We ran DD-PBE0 on HSE06 geometries on a defect pair of a calcium-for-hafnium substitution and a nitrogen-for-oxygen substitution in monoclinic HfO2 (charge 0, spin 1/2, on the O site with 3 Hf at a mean 2.08 Å, about C1 symmetry, nucleus: Hf with 7 O at 2.07 to 2.24 Å and 1 N at 2.28 Å, 2.28 Å from the atom with the most spin) (remark: the isotropic part lacks core polarization) and found that its isotropic hyperfine coupling constant of ¹⁷⁷Hf is -9.13 MHz and its dipolar ¹⁷⁷Hf hyperfine coupling constant T (A∥ = a_iso + 2T) is -0.37 MHz.